{"formula": "tetragonal Mg2Hg8SeS9", "sg": "P-4", "xc": "r²SCAN+rVV10", "atomic volume [Å³ per atom]": 25.2}
{"formula": "trigonal CsZr6Se8", "sg": "P-3", "xc": "r²SCAN", "atomic volume [Å³ per atom]": 24.0}
{"formula": "rhombohedral MgInSi2Te6", "sg": "R3", "xc": "r²SCAN+rVV10", "atomic volume [Å³ per atom]": 30.5}
{"formula": "orthorhombic MnIr2Al4", "sg": "Immm", "xc": "r²SCAN", "atomic volume [Å³ per atom]": 13.9}